Computed values

evGW0@r2SCAN run on tetragonal BeHg3S4 [I-42m], under biaxial strain of +0.5% in the (001) plane finished: computed smallest direct gap = 1.375 eV
LAK run on monoclinic Y4Te3S4 [C2/m], +2.4% shear deformation between [100] and [010] finished: computed smallest direct gap = 1.889 eV
vdW-DF3-opt1 run on monoclinic BiSb3Se4Te2 [Pm] finished: computed smallest direct gap = 0.233 eV
HISS run on trigonal Al3N2P [P3m1], +1.5% shear deformation between [0001] and [11-20] (remark: doubtful) finished: computed smallest direct gap = 0.397 eV